Simulation summary

formula	symmetry	case	theory	result	measured
WNbCSi	R3m	-	r²SCAN	lattice constant a 3.130 Å; lattice constant c 19.30 Å; density 9.642 g/cm³; mean distance to the nearest neighbour 2.270 Å; shortest distance from Si to its first shell of neighbours 2.674 Å; longest distance from Si to its first shell of neighbours 3.130 Å	-
ordered Zr₀.₅Ti₀.₅Si₀.₅Ge₀.₅	Pmmm	-	GGA-PBE	lattice constant a 3.832 Å; lattice constant b 3.855 Å; lattice constant c 4.658 Å; density 5.788 g/cm³; mean distance to the nearest neighbour 2.718 Å	-
scandium indium aluminum oxide ScIn₂AlO₆	R3	-	GGA-PBE	lattice constant a 5.328 Å; lattice constant c 14.17 Å; density 5.686 g/cm³; mean distance to the nearest neighbour 2.005 Å	-
ordered Zr₀.₅Ti₀.₅O₂	P2₁/m	at 15 GPa	GGA-PBEsol	lattice constant a 5.498 Å; lattice constant b 3.261 Å; lattice constant c 7.325 Å; density 5.668 g/cm³; mean distance to the nearest neighbour 1.951 Å; shortest distance from Zr to its first shell of neighbours 2.024 Å	Zr0.5Ti0.5O2 (orthorhombic, Pbcn) at ambient pressure: density 5.06 g/cm³
HfTi3AlN3	P-3m1	+1% uniaxial strain along [0001]	LDA	lattice constant a 2.989 Å; lattice constant c 23.73 Å; density 7.077 g/cm³; mean distance to the nearest neighbour 2.184 Å; shortest distance from N to its first shell of neighbours 2.051 Å; longest distance from N to its first shell of neighbours 2.177 Å	-
zinc gallium oxide Zn₄Ga₂O₇	P6₃/mmc	-	GGA-PBEsol	lattice constant a 3.197 Å; lattice constant c 32.88 Å; density 5.855 g/cm³; mean distance to the nearest neighbour 1.954 Å	-
hexagonal close-packed Ti	-	-0.5% biaxial strain in the (0001) plane	GGA-PBE	lattice constant a 2.919 Å; lattice constant c 4.661 Å; density 4.622 g/cm³; mean distance to the nearest neighbour 2.876 Å; shortest distance from Ti to its first shell of neighbours 2.876 Å; longest distance from Ti to its first shell of neighbours 2.919 Å	unstrained Ti (hexagonal, P63/mmc): density 4508 kg/m³; unstrained Ti (α (hcp), P63/mmc): a = 2.95, c = 4.681 Å (XRD)
Zr₂CN	C2/m	-0.8% uniaxial strain along [010]	LDA	lattice constant a 12.22 Å; lattice constant b 3.181 Å; lattice constant c 7.782 Å; density 7.192 g/cm³; mean distance to the nearest neighbour 2.264 Å; shortest distance from C to its first shell of neighbours 2.255 Å	-
sodium scandium manganese arsenide NaScMn₄As₄	C2/m	-1% biaxial strain in the (010) plane	GGA-PBEsol	lattice constant a 11.24 Å; lattice constant b 3.884 Å; lattice constant c 7.477 Å; density 6.338 g/cm³; mean distance to the nearest neighbour 2.459 Å; shortest distance from As to its first shell of neighbours 2.328 Å	-
Cu-Zr compound CuZr₂	I4/mmm	-	GGA-PBE	lattice constant a 3.227 Å; lattice constant c 11.20 Å; density 7.005 g/cm³; mean distance to the nearest neighbour 2.863 Å	a = 3.22, c = 11.183 Å (C11b)
ordered Sc₀.₂₅Al₀.₇₅N	Pm3̄m	-	GGA-PBEsol	lattice constant a 4.188 Å; density 4.114 g/cm³; mean distance to the nearest neighbour 2.094 Å; shortest distance from Al to its first shell of neighbours 2.094 Å; longest distance from Al to its first shell of neighbours 2.094 Å	-
Ca-Lu-Zr-Cu compound CaLu₂ZrCu₄	R3̄m	-	GGA-PBE	lattice constant a 4.777 Å; lattice constant c 23.89 Å; density 7.761 g/cm³; mean distance to the nearest neighbour 2.827 Å; shortest distance from Zr to its first shell of neighbours 2.777 Å; longest distance from Zr to its first shell of neighbours 2.881 Å	-